First-principles data

DFT-PBEsol gives Cu substituting for Pt in HfRuPtSi2 in I-4m2 (1 in 5) a substitution energy of 1.4 eV. r2SCAN+D4 gives the (001) surface of LaGa3 in C2/m (13.9 Å film) a work function of 3.9 eV. hybrid DFT (HSE06) gives the (110) surface of Ta2WMn in Fm-3m (4.4 Å film) a computed band gap of 0.0 eV. GAM predicts that the (1 1 0) Ba4GeBr4 surface in C2/m, no. 12 (13.5 Å film) has an ionization energy of 2.9 eV.